Relaxed structures from a DFT study of the reaction Ge-S + H2S → Ge-SH + H-S of one molecule with one Ge-S bond in amorphous GeS2

They can include metastable forms, forms that only their symmetry keeps from distorting, and reference structures, such as a clean host or a free molecule. Many lattices were held, and may come from another functional. Learned potentials proposed many of the starting structures, and made any amorphous part.

A cell of the film after the reaction (34 Ge, 2 H and 69 S atoms), relaxed in r2SCAN+rVV10:
105
Lattice="14.9965 0.2922 0.1177 0.3114 13.8391 -0.1146 0.1406 -0.1104 13.7035" pbc="T T T"
S 2.863 6.806 0.238
S 12.187 0.275 0.295
Ge 11.572 5.21 0.332
S 12.744 10.324 0.445
S 3.289 3.395 0.459
S 1.776 10.095 0.51
Ge 1.572 1.608 0.669
S 6.149 5.374 0.777
S 8.658 1.708 0.871
S 9.534 5.366 1.155
S 3.01 13.721 1.163
Ge 12.581 12.287 1.437
Ge 14.822 4.712 1.594
Ge 10.525 0.78 1.696
Ge 4.773 4.162 2.034
S 4.958 8.758 2.043
S 14.912 2.515 2.072
Ge 9.3 3.408 2.174
S 12.846 5.48 2.162
Ge 5.957 6.823 2.508
S 10.635 12.597 2.509
S 14.459 12.473 2.642
S 6.012 12.117 2.74
S 5.14 2.094 2.761
S 14.385 8.718 2.914
S 8.333 9.151 2.926
S 1.264 5.281 2.954
S 11.079 2.441 3.087
Ge 6.299 10 3.326
S 4.519 5.582 3.715
S 7.827 7.309 3.68
S 7.939 4.16 3.754
Ge 14.276 10.701 3.978
Ge 15.187 7.144 4.265
Ge 6.649 2.47 4.357
S 7.796 0.587 4.603
Ge 6.476 12.923 4.782
S 12.261 10.94 4.881
S 11.898 7.221 5.138
S 0.93 10.904 5.243
S 5.918 9.889 5.541
S 13.591 6.207 5.58
S 1.823 7.43 5.559
S 4.566 13.56 5.75
S 7.386 11.267 5.967
S 1.124 1.008 6.175
Ge 12.162 9.181 6.23
S 5.777 3.26 6.253
S 12.69 2.565 6.543
S 9.28 3.104 6.535
Ge 0.818 9.139 6.585
S 2.496 4.219 7.061
S 10.183 9.8 7.077
Ge 14.302 1.414 7.61
Ge 7.392 2.569 7.623
S 9.06 6.349 7.627
S 13.837 9.091 7.712
Ge 2.033 2.198 7.831
Ge 10.906 2.372 7.84
S 13.969 13.16 7.858
Ge 5.272 13.827 7.869
S 7.141 0.417 8.178
S 2.112 9.926 8.22
S 4.289 6.85 8.26
S 10.22 0.383 8.478
Ge 9.609 8.293 8.588
S 3.92 1.691 8.938
Ge 2.852 5.292 8.968
S 0.222 2.343 9.131
S 5.133 11.926 9.062
Ge 2.739 8.095 9.28
Ge 9.077 5.035 9.423
Ge 12.388 13.522 9.387
S 11.083 3.926 9.535
S 1.107 6.573 9.485
S 7.696 8.922 9.525
S 1.971 13.111 9.513
S 7.31 3.682 9.555
S 11.392 7.975 9.865
H 0.782 13.57 9.926
S 11.814 11.589 10.268
S 12.78 1.303 10.792
S 8.47 12.369 10.755
S 3.475 4.191 10.867
H 12.978 11.548 10.966
Ge 6.225 12.448 10.993
Ge 2.125 11.478 11.111
S 3.807 8.462 11.172
Ge 8.105 10.221 11.304
Ge 10.772 2.314 11.54
S 8.831 5.861 11.485
Ge 10.352 7.481 11.744
S 15.127 8.634 12.014
S 5.116 0.367 12.138
S 1.598 1.335 12.217
S 6.112 10.573 12.232
S 15.016 12.383 12.179
Ge 3.304 13.346 12.502
Ge 2.198 8.37 12.709
Ge 2.493 4.894 12.784
S 9.471 9.265 12.771
S 0.3 4.579 12.945
S 12.364 3.326 12.964
S 12.087 7.052 13.038
Ge 14.926 10.497 13.262

A cell of the film with the gas or its products, at a minimum along the reaction's path (34 Ge, 2 H and 69 S atoms), relaxed in r2SCAN+rVV10:
105
Lattice="14.2272 -0.506 -0.2694 -0.4962 14.2241 -0.0402 -0.2698 -0.0432 13.937" pbc="T T T"
Ge 9.897 1.654 -0.184
Ge 12.886 3.173 0.069
Ge 2.582 8.896 0.253
Ge 6.91 1.313 0.365
S 8.595 10.032 0.608
S 13.654 1.18 0.743
S -0.046 5.385 1.035
S 8.653 6.262 1.051
S 11.826 8.583 1.09
S 4.87 1.311 1.167
S 10.967 3.264 1.184
Ge 11.039 6.045 1.215
S 5.787 8.097 1.547
S 8.594 0.91 1.65
S 5.607 11.882 1.645
Ge 8.028 8.198 1.809
S 5.615 4.862 2.02
S -0.344 12.153 2.013
S 2.764 9.488 2.427
Ge 4.97 9.901 2.495
S 2.445 2.71 2.65
Ge 12.512 10.169 2.615
Ge 4.659 2.967 2.652
S 11.519 6.083 3.505
S 10.664 10.998 3.549
S 2.145 6.318 3.569
S 13.685 3.415 3.721
Ge 1.077 11.419 3.719
S 12.075 0.193 3.799
Ge 6.029 12.289 3.78
S 8.433 8.432 3.983
S 8.139 12.888 3.999
Ge 1.661 4.207 4.089
Ge 6.297 4.926 4.175
S -0.339 9.612 4.223
Ge 9.686 6.656 4.513
S 8.478 4.739 4.637
S 5.52 10.28 4.615
S 4.694 13.873 4.567
S 5.577 2.869 4.667
Ge 13.28 1.646 5.012
Ge 11.434 12.534 4.962
S 5.422 6.609 5.367
Ge 3.217 6.257 5.526
S 13.401 11.889 5.834
S 0.943 1.216 6.058
S 2.514 4.22 6.157
Ge 8.178 13.377 6.159
S 8.312 1.382 6.304
S 10.319 7.669 6.445
S 11.865 2.345 6.559
Ge 4.827 13.266 6.7
S 2.503 7.954 6.818
S 10.19 12.735 6.848
S 13.567 5.801 6.862
S 2.965 12.074 6.852
S -0.461 14.074 7.243
H 8.786 5.321 7.267
S 6.692 12.163 7.29
S 6.197 3.913 7.618
Ge 12.957 3.853 7.787
Ge 11.678 6.563 7.836
Ge 6.951 1.851 7.99
S 5.029 0.724 8.136
S 5.595 8.351 8.298
S 8.571 5.93 8.448
Ge 3.602 7.523 8.713
S 11.26 4.657 8.959
Ge 2.578 12.144 9.03
H 8.409 4.759 9.083
S 3.383 5.339 9.094
S 0.699 10.947 9.063
S 0.272 3.216 9.204
S 12.123 8.237 9.31
S 8.531 9.13 9.285
Ge 5.418 4.616 9.603
S 8.263 1.779 9.808
S 2.46 -0.106 9.896
S 4.497 11.637 10.062
Ge 6.767 8.04 10.155
S 2.601 8.44 10.477
Ge 10.311 8.688 10.543
S 4.807 2.856 10.846
S 6.597 5.928 10.991
S 0.287 11.096 11.067
S 13.438 -0.156 11.19
S 0.189 6.177 11.235
Ge -0.049 3.977 11.258
Ge 4.091 9.851 11.293
Ge 6.739 1.925 11.399
Ge 0.548 13.3 11.36
S 12.135 3.065 11.832
S 10.843 10.462 11.842
S 6.078 9.151 11.956
S 9.695 7.325 12.209
S 6.371 0.008 12.449
S 1.528 3.042 12.51
Ge 0.369 1.22 13.163
S 7.52 3.098 13.18
S 3.287 10.603 13.23
Ge 0.659 6.564 13.357
S 1.309 13.776 13.415
Ge 10.073 9.162 13.476
S 0.166 8.716 13.683
S 2.864 6.726 13.808

A cell of the film with the gas or its products, at a minimum along the reaction's path (34 Ge, 2 H and 69 S atoms), relaxed in r2SCAN+rVV10:
105
Lattice="14.2272 -0.506 -0.2694 -0.4962 14.2241 -0.0402 -0.2698 -0.0432 13.937" pbc="T T T"
Ge 9.924 1.482 0.124
Ge 12.795 3.139 0.192
Ge 2.54 8.78 0.222
Ge 6.885 1.345 0.434
S 8.597 10.064 0.611
S 13.611 1.14 0.788
S 8.656 6.292 0.992
S 4.806 1.409 1.113
S -0.089 5.333 1.092
S 11.839 8.568 1.13
Ge 11.024 6.008 1.21
S 10.926 3.228 1.38
S 5.792 8.062 1.499
S 5.483 11.816 1.647
Ge 8.027 8.211 1.785
S 8.424 0.989 1.899
S -0.23 12.069 1.944
S 5.511 4.867 2.036
S 2.714 9.331 2.409
Ge 4.906 9.811 2.481
Ge 12.609 10.149 2.618
S 2.403 2.622 2.743
Ge 4.614 2.963 2.71
S 11.527 6.115 3.486
S 10.744 10.983 3.491
S 2.002 6.235 3.611
Ge 1.234 11.339 3.619
S 13.599 3.38 3.821
Ge 5.947 12.188 3.779
S 11.951 0.172 3.946
S 8.423 8.466 3.958
S 8.105 12.597 3.972
Ge 1.58 4.117 4.157
Ge 6.299 4.937 4.154
S -0.265 9.651 4.289
S 8.516 4.756 4.418
Ge 9.689 6.698 4.49
S 5.382 10.194 4.615
S 4.701 13.836 4.568
S 5.615 2.874 4.692
Ge 11.444 12.442 5.013
Ge 13.069 1.688 5.165
S 5.331 6.631 5.276
Ge 3.167 6.182 5.511
S 13.427 11.909 5.898
Ge 8.17 13.104 6.125
S 8.346 1.095 6.229
S 2.513 4.147 6.186
S 10.533 7.9 6.286
S 0.686 1.338 6.375
S 11.488 2.512 6.503
Ge 4.82 13.242 6.706
S 2.498 7.841 6.877
S 2.942 12.081 6.89
S 10.14 12.411 6.862
S 13.484 5.789 7.042
S 13.527 13.555 7.137
S 7.713 6.477 7.303
S 6.615 12.023 7.295
H 8.192 7.727 7.421
S 6.997 3.763 7.728
H 8.881 5.914 7.659
Ge 11.651 6.796 7.842
Ge 12.509 3.951 7.853
Ge 7.182 1.579 8.047
S 5.108 0.74 8.116
S 5.594 8.617 8.355
Ge 3.754 7.457 8.676
S 10.809 4.979 8.901
S 3.863 5.243 8.913
S 13.916 2.643 8.991
S 0.739 10.905 9.129
Ge 2.586 12.14 9.074
S 12.198 8.411 9.328
S 8.646 9.239 9.302
Ge 5.909 4.571 9.509
S 2.445 -0.096 9.894
S 8.428 1.167 9.865
Ge 6.886 8.085 10.103
S 4.461 11.637 10.178
S 2.675 8.27 10.454
Ge 10.406 8.826 10.604
S 5.153 2.854 10.76
S 7.099 5.939 10.805
S 0.334 11.096 11.132
S 13.382 -0.23 11.228
S 0.03 6.143 11.248
Ge -0.313 3.962 11.308
Ge 4.111 9.74 11.278
Ge 6.947 1.714 11.414
Ge 0.55 13.311 11.378
S 6.107 9.053 11.95
S 10.891 10.582 11.93
S 11.923 3.082 11.987
S 9.797 7.414 12.221
S 1.365 3.046 12.436
S 6.38 -0.074 12.597
Ge 0.295 1.208 13.179
S 7.73 2.955 13.155
S 3.289 10.463 13.223
Ge 0.568 6.487 13.367
S 1.315 13.833 13.419
Ge 10.12 9.23 13.53
S 0.122 8.653 13.663
S 2.779 6.6 13.787

A cell of the film with the gas or its products, at a minimum along the reaction's path (34 Ge, 2 H and 69 S atoms), relaxed in r2SCAN+rVV10:
105
Lattice="14.2272 -0.506 -0.2694 -0.4962 14.2241 -0.0402 -0.2698 -0.0432 13.937" pbc="T T T"
Ge 10.091 1.552 0.116
Ge 2.525 8.919 0.162
Ge 13.009 3.214 0.271
Ge 7.025 1.43 0.446
S 8.472 10.227 0.583
S 13.844 1.227 0.902
S 11.768 8.721 0.894
S 8.614 6.417 0.967
S 4.943 1.551 1.112
S 0.005 5.498 1.149
Ge 11.002 6.172 1.096
S 11.075 3.289 1.364
S 5.689 8.186 1.447
S 5.442 11.95 1.586
Ge 7.92 8.338 1.711
S 8.578 1.179 1.909
S -0.332 12.187 1.884
S 5.653 5.016 2.112
S 2.651 9.494 2.343
Ge 4.841 9.958 2.425
Ge 12.514 10.217 2.484
S 2.545 2.728 2.716
Ge 4.751 3.087 2.716
S 11.499 6.324 3.367
S 10.654 11.008 3.416
Ge 1.095 11.423 3.579
S 12.136 0.123 3.697
S 2.195 6.303 3.663
Ge 5.896 12.329 3.718
S 13.728 3.454 3.825
S 8.279 8.597 3.88
S 8.043 12.777 3.928
S -0.352 9.633 4.076
Ge 1.714 4.186 4.157
Ge 6.376 5.04 4.248
Ge 9.692 6.958 4.403
S 4.613 13.962 4.477
S 5.333 10.333 4.557
S 5.744 2.949 4.699
S 8.577 4.994 4.71
Ge 11.412 12.492 4.888
Ge 13.305 1.584 4.959
S 5.441 6.641 5.494
Ge 3.254 6.188 5.619
S 13.358 11.82 5.785
S 0.941 1.135 6.048
S 10.537 8.21 6.1
Ge 8.111 13.31 6.073
S 8.311 1.313 6.249
S 2.618 4.123 6.197
S 11.745 2.042 6.434
Ge 4.714 13.383 6.619
S 10.111 12.604 6.747
S 2.86 12.184 6.805
S 2.374 7.746 6.969
H 9.077 5.379 7.163
S 6.542 12.223 7.236
S -0.506 13.998 7.206
S 12.807 5.532 7.261
S 6.773 3.941 7.849
Ge 11.108 6.901 7.777
S 4.911 0.94 7.924
Ge 7 1.726 7.987
Ge 12.412 3.452 8.014
S 5.539 8.3 8.303
S 9.245 5.88 8.412
Ge 3.597 7.39 8.788
Ge 2.52 12.2 8.994
H 10.064 4.127 9.111
S 8.443 9.195 9.149
S 0.653 10.988 9.08
S 0.061 3.174 9.227
S 3.574 5.194 9.192
S 10.753 2.96 9.362
S 11.946 8.256 9.364
Ge 5.651 4.559 9.692
S 8.123 0.991 9.77
S 2.424 -0.05 9.88
S 4.448 11.64 9.991
Ge 6.771 8.056 10.122
S 2.565 8.4 10.477
Ge 10.162 8.919 10.516
S 5 2.787 10.899
S 6.876 5.941 10.944
S 0.282 11.152 11.091
S 0.128 6.132 11.233
Ge 4.053 9.85 11.232
Ge -0.137 3.932 11.305
S 13.443 -0.142 11.358
Ge 6.846 1.658 11.426
Ge 0.571 13.356 11.401
S 10.65 10.717 11.774
S 6.037 9.147 11.911
S 12.125 3.106 12.078
S 9.522 7.564 12.17
S 1.54 3.084 12.489
S 6.432 -0.097 12.708
S 7.805 2.96 13.036
S 3.252 10.622 13.161
Ge 0.46 1.26 13.259
Ge 0.633 6.555 13.346
Ge 9.934 9.392 13.422
S 1.44 13.833 13.418
S 0.121 8.718 13.577
S 2.839 6.749 13.773

A cell of the film after the reaction (34 Ge, 2 H and 69 S atoms), relaxed in r2SCAN+rVV10:
105
Lattice="14.2272 -0.506 -0.2694 -0.4962 14.2241 -0.0402 -0.2698 -0.0432 13.937" pbc="T T T"
Ge 10.027 1.543 -0.031
Ge 12.898 3.259 0.014
Ge 2.465 8.962 0.028
Ge 6.955 1.411 0.301
S 13.676 1.249 0.659
S 8.592 10.217 0.817
S 4.86 1.521 0.938
S 0.026 5.443 0.899
S 10.981 3.355 1.115
S 8.809 6.48 1.203
S 11.942 8.741 1.203
S 5.757 8.161 1.479
S 5.472 11.92 1.49
Ge 11.151 6.304 1.667
S 8.507 1.173 1.768
S 5.543 4.994 1.927
Ge 7.971 8.347 1.939
S -0.338 12.269 2.116
S 2.625 9.52 2.216
Ge 4.828 9.948 2.35
S 2.423 2.769 2.526
Ge 4.631 3.071 2.523
Ge 12.598 10.262 2.787
S 2.156 6.37 3.51
S 12.118 0.115 3.615
S 13.673 3.504 3.58
Ge 1.244 11.465 3.633
Ge 5.882 12.336 3.627
S 10.707 10.919 3.749
S 8.036 12.774 3.863
Ge 1.654 4.253 3.977
S 11.438 6.52 3.987
Ge 6.258 4.989 4.07
S 8.223 8.571 4.131
S -0.184 9.737 4.342
S 4.586 13.999 4.296
S 8.431 4.782 4.429
S 5.542 2.937 4.538
S 5.252 10.372 4.489
Ge 9.421 6.776 4.744
Ge 13.261 1.675 4.778
Ge 11.398 12.617 4.995
S 5.41 6.626 5.334
Ge 3.218 6.235 5.471
S 0.872 1.313 6.003
S 2.502 4.196 6.045
S 13.306 12.034 6.003
Ge 8.056 13.441 5.974
S 8.23 1.438 6.053
S 11.63 2.245 6.126
Ge 4.681 13.553 6.469
S 2.836 12.356 6.708
S 10.035 12.847 6.79
S 9.31 7.435 6.891
S 2.471 7.835 6.854
S 6.473 12.372 7.128
S -0.101 0.079 7.32
S 12.652 5.611 7.358
S 4.878 1.16 7.714
Ge 6.999 1.858 7.847
Ge 12.288 3.46 7.86
S 7.002 4.098 7.892
Ge 10.949 6.751 8.24
S 5.714 8.226 8.287
H 10.803 1.547 8.652
Ge 3.696 7.413 8.665
S 0.735 11.014 8.916
Ge 2.598 12.233 8.906
S -0.02 3.192 9.003
S 3.623 5.207 9.008
S 10.531 2.808 9.063
H 8.956 5.229 9.117
S 11.944 8.459 9.342
S 8.511 9.222 9.472
S 8.01 0.891 9.601
Ge 5.671 4.594 9.637
S 4.532 11.566 9.82
S 2.548 -0.063 9.901
S 9.97 5.665 9.896
Ge 6.774 8.044 10.23
S 2.609 8.396 10.34
S 4.965 2.782 10.748
Ge 10.29 8.907 10.779
S 0.264 11.13 10.909
S 0.16 6.118 11.026
S 13.409 -0.179 11.098
Ge -0.167 3.922 11.099
S 6.735 5.941 11.063
Ge 4.037 9.873 11.159
Ge 6.796 1.627 11.281
Ge 0.551 13.32 11.277
S 12.069 3.097 11.804
S 5.959 9.163 11.968
S 10.798 10.698 12.059
S 1.484 3.015 12.276
S 9.753 7.531 12.455
S 6.379 -0.123 12.563
S 7.748 2.935 12.885
S 3.167 10.689 13.039
Ge 0.333 1.238 13.059
Ge 0.64 6.56 13.139
S 0.077 8.713 13.382
S 1.256 13.783 13.354
S 2.832 6.81 13.631
Ge 10.081 9.365 13.702

A cell of the film with the gas or its products, at a minimum along the reaction's path (34 Ge, 2 H and 69 S atoms), relaxed in r2SCAN+rVV10:
105
Lattice="13.929 0.1517 0.3745 0.147 13.489 0.2666 0.3714 0.2651 14.7419" pbc="T T T"
S 8.322 0.553 0.33
S 8.427 10.749 0.476
Ge 8.768 6.13 0.574
Ge 6.324 1.313 0.688
S 12.007 2.09 0.941
S 1.222 10.809 0.939
S 3.088 2.776 0.976
S 10.096 7.633 1.563
S 4.658 5.77 1.736
Ge 2.634 6.7 1.82
S 13.121 8.321 2.189
S 8.363 4.832 2.354
S 1.018 0.724 2.602
Ge 0.848 9.414 2.625
S 1.29 5.183 2.744
Ge 12.747 1.032 2.767
S 5.922 1.849 2.822
S 11.766 12.601 2.802
S 11.892 4.928 2.972
S 6.967 8.694 2.999
Ge 10.013 6.092 3.168
S 2.769 8.43 3.222
Ge 13.369 6.499 3.432
S 4.737 11.687 3.908
S 8.023 12.362 3.889
Ge 6.701 10.59 4.145
S 5.932 7.381 4.216
S 10.655 9.765 4.23
Ge 6.089 13.445 4.216
S 3.068 2.946 4.464
S 0.357 10.582 4.484
Ge 1.312 1.599 4.634
Ge 12.167 11.346 4.592
S 11.957 1.773 4.748
S 9.583 6.696 5.264
S 13.434 2.986 5.484
S 13.275 7.18 5.557
Ge 11.268 8.124 5.585
S 5.765 0.865 6.005
S 5.429 4.644 6.084
S 2.037 13.301 6.099
S 7.21 10.017 6.23
Ge 6.203 8.063 6.362
Ge 3.378 3.835 6.478
S 11.576 12.383 6.512
S 1.928 5.502 6.813
Ge 3.73 0.516 6.872
S 4.116 8.57 7.049
S 9.621 3.882 7.82
S 7.438 6.859 7.84
S 11.163 8.613 7.757
Ge 11.592 10.766 8.028
S 3.201 2.314 8.1
Ge 3.126 6.904 8.105
Ge 6.086 5.119 8.158
S 4.387 12.116 8.171
S 13.749 10.803 8.932
H 7.425 11.198 8.935
S 8.436 0.394 9.042
S 6.507 10.258 9.215
Ge 8.541 2.597 9.301
S 12.717 4.482 9.319
S 1.537 7.921 9.33
S 12.027 0.722 9.364
S 6.451 3.33 9.45
S 4.402 5.718 9.472
H 7.43 9.316 9.47
Ge 10.556 4.603 9.727
S 10.232 10.965 9.748
Ge 13.782 12.796 9.705
Ge 3.218 11.731 10.015
S 1.61 13.349 10.344
S 1.707 4.563 10.435
S 9.807 6.591 10.398
Ge 10.329 13.076 10.494
Ge 2.626 9.389 10.625
S 9.768 3.013 11.101
S 4.549 8.509 11.22
Ge 13.501 4.597 11.413
S 4.545 12.254 11.747
S 7.565 10.021 12.008
S 3.74 2.191 12.071
S 12.901 2.607 12.282
S 13.023 6.583 12.311
Ge 2.679 4.128 12.368
Ge 10.797 6.728 12.414
S 1.368 9.968 12.403
Ge 5.374 10.251 12.357
S 10.534 13.075 12.637
S 4.281 5.551 12.926
S 10.637 8.839 13.084
Ge 8.272 12.768 13.607
S 10.137 5.116 13.807
S 1.092 4.342 13.94
Ge 8.559 9.321 13.876
S 1.41 0.542 14.055
Ge 3.471 1.464 14.15
Ge 14.041 2.513 14.204
Ge 2.586 9.638 14.269
S 6.785 3.572 14.389
S 7.423 7.469 14.425
S 4.787 10.029 14.495
S 2.13 7.499 14.588
Ge 4.84 4.525 14.833
S 5.275 13.577 14.948

A cell of the film with the gas or its products, at a minimum along the reaction's path (34 Ge, 2 H and 69 S atoms), relaxed in r2SCAN+rVV10:
105
Lattice="13.929 0.1517 0.3745 0.147 13.489 0.2666 0.3714 0.2651 14.7419" pbc="T T T"
S 8.252 0.458 0.298
Ge 8.724 6.203 0.562
Ge 6.27 1.232 0.712
S 11.967 2.121 0.945
S 3.073 2.75 1.013
S 1.311 10.785 0.973
S 10.015 7.726 1.571
S 4.645 5.723 1.786
Ge 2.619 6.648 1.87
S 13.119 8.332 2.193
S 8.303 4.914 2.347
S 0.974 0.785 2.614
Ge 0.858 9.395 2.646
Ge 12.704 1.071 2.773
S 1.234 5.146 2.76
S 11.756 12.622 2.806
S 5.882 1.732 2.864
S 11.811 4.984 2.935
S 6.852 8.573 3.088
Ge 9.949 6.174 3.168
S 2.742 8.366 3.288
Ge 13.329 6.501 3.432
S 7.908 12.212 3.919
S 4.616 11.572 3.979
S 10.659 9.783 4.233
Ge 6.573 10.461 4.24
Ge 5.992 13.321 4.248
S 5.898 7.21 4.315
S 3.063 2.921 4.518
S 0.362 10.588 4.487
Ge 1.229 1.686 4.642
Ge 12.174 11.365 4.59
S 11.904 1.836 4.741
S 9.554 6.746 5.283
S 13.361 3.101 5.434
S 13.252 7.171 5.561
Ge 11.261 8.151 5.601
S 5.65 0.713 6.052
S 5.425 4.564 6.166
S 1.803 13.393 6.171
S 7.13 9.894 6.315
Ge 6.14 7.942 6.45
S 11.552 12.408 6.496
Ge 3.377 3.747 6.56
Ge 3.596 0.398 6.9
S 1.892 5.387 6.877
S 4.054 8.472 7.103
S 9.667 4.011 7.805
S 11.174 8.669 7.769
S 7.389 6.837 7.96
Ge 11.687 10.807 8.019
S 3.913 11.829 8.01
H 6.773 11.96 8.048
S 3.233 2.204 8.181
Ge 6.07 5.072 8.24
Ge 3.059 6.817 8.166
S 13.89 10.893 8.771
S 8.574 0.49 8.968
H 8.127 10.971 9.057
S 6.833 11.301 9.214
S 12.111 0.825 9.28
Ge 8.643 2.674 9.277
S 12.765 4.593 9.338
S 1.44 7.872 9.325
S 6.518 3.295 9.5
S 4.354 5.631 9.528
Ge 13.851 12.878 9.588
Ge 10.601 4.713 9.716
S 10.516 11.034 9.877
Ge 3.085 11.673 10.048
S 9.835 6.68 10.405
S 1.569 13.335 10.443
S 1.705 4.554 10.485
Ge 10.439 13.192 10.457
Ge 2.518 9.34 10.634
S 9.843 3.111 11.088
S 4.511 8.523 11.057
Ge 13.499 4.631 11.453
S 4.504 12.228 11.683
S 7.477 9.881 11.775
S 3.726 2.177 12.116
S 12.881 2.634 12.295
Ge 5.325 10.209 12.253
Ge 2.682 4.123 12.415
S 13.027 6.606 12.382
Ge 10.802 6.764 12.426
S 1.309 9.878 12.456
S 10.533 13.228 12.612
S 4.3 5.531 12.966
S 10.603 8.872 13.082
Ge 8.225 12.837 13.429
Ge 8.469 9.303 13.691
S 10.115 5.168 13.826
S 1.088 4.34 13.98
S 1.358 0.538 14.08
Ge 3.427 1.438 14.184
Ge 14.012 2.525 14.218
Ge 2.595 9.588 14.277
S 7.362 7.473 14.363
S 4.803 9.981 14.405
S 6.774 3.509 14.454
S 2.134 7.458 14.635
Ge 4.838 4.488 14.873
S 8.593 11.025 15.002
S 5.21 13.52 14.964

A cell of the film with the gas or its products, at a minimum along the reaction's path (34 Ge, 2 H and 69 S atoms), relaxed in r2SCAN+rVV10:
105
Lattice="13.929 0.1517 0.3745 0.147 13.489 0.2666 0.3714 0.2651 14.7419" pbc="T T T"
S 8.257 0.584 0.261
Ge 8.686 6.27 0.578
Ge 6.274 1.352 0.685
S 11.932 2.028 0.947
S 3.025 2.797 0.989
S 1.186 10.87 0.979
S 10.067 7.729 1.566
S 4.667 5.813 1.708
Ge 2.648 6.746 1.737
S 13.149 8.345 2.161
S 8.309 4.964 2.364
S 0.968 0.655 2.585
S 1.327 5.202 2.641
Ge 0.872 9.425 2.628
Ge 12.701 0.963 2.75
S 5.807 1.981 2.792
S 11.912 4.942 2.835
S 11.828 12.479 2.78
Ge 10.053 6.128 3.123
S 2.816 8.456 3.145
Ge 13.4 6.489 3.349
S 7.564 9.016 3.654
S 8.407 13.025 3.951
Ge 6.177 0.233 4.067
S 10.774 9.724 4.28
S 5.319 11.726 4.33
S 2.899 2.959 4.49
S 0.436 10.536 4.524
Ge 7.467 11.086 4.538
Ge 1.283 1.464 4.634
Ge 12.261 11.327 4.63
S 11.87 1.665 4.73
S 5.976 8.405 4.755
S 9.751 6.611 5.278
S 13.371 2.789 5.549
S 13.404 7.122 5.488
Ge 11.408 8.061 5.601
S 2.241 13.164 5.963
S 5.848 1.098 6.121
S 5.156 4.626 6.114
Ge 3.17 3.761 6.539
S 11.711 12.374 6.543
S 8.279 10.642 6.561
Ge 3.825 0.472 6.863
S 3.921 8.221 6.899
Ge 6.187 8.09 7.048
S 1.698 5.343 7.101
H 7.409 11.438 7.214
S 7.526 6.312 7.582
S 11.342 8.535 7.776
S 9.553 3.716 7.853
Ge 11.652 10.716 8.033
S 3.058 2.178 8.103
Ge 5.944 4.897 8.159
S 4.506 12.068 8.177
Ge 3.006 6.768 8.269
S 6.484 9.275 8.894
S 8.381 0.259 9.049
H 7.799 9.004 8.98
S 13.778 10.775 9.001
Ge 8.426 2.459 9.321
S 11.985 0.677 9.356
S 6.287 3.045 9.366
S 12.589 4.408 9.351
S 1.437 7.846 9.49
S 4.439 5.711 9.589
S 10.246 10.882 9.72
Ge 13.765 12.785 9.722
Ge 10.423 4.508 9.762
Ge 3.2 11.72 9.949
S 1.621 13.374 10.275
S 9.694 6.527 10.368
S 1.624 4.479 10.452
Ge 10.3 12.994 10.47
Ge 2.493 9.426 10.673
S 9.587 2.958 11.151
Ge 13.409 4.56 11.424
S 4.364 8.528 11.359
S 4.512 12.284 11.679
S 7.418 10.082 11.82
S 3.705 2.192 12.098
S 12.792 2.583 12.308
S 12.928 6.551 12.311
Ge 2.603 4.105 12.393
Ge 10.699 6.722 12.366
S 1.276 10.134 12.433
Ge 5.27 10.296 12.365
S 10.497 13.003 12.612
S 4.184 5.551 12.95
S 10.555 8.858 12.971
Ge 8.195 12.87 13.469
Ge 8.474 9.384 13.682
S 10.001 5.19 13.827
S 1.359 0.544 14.044
S 1.004 4.325 13.955
Ge 3.42 1.472 14.174
Ge 13.962 2.494 14.209
Ge 2.529 9.735 14.266
S 6.721 3.587 14.352
S 7.328 7.614 14.444
S 2.134 7.578 14.516
S 4.728 10.168 14.512
Ge 4.792 4.535 14.843
S 8.641 11.079 15.026
S 5.221 13.594 14.994
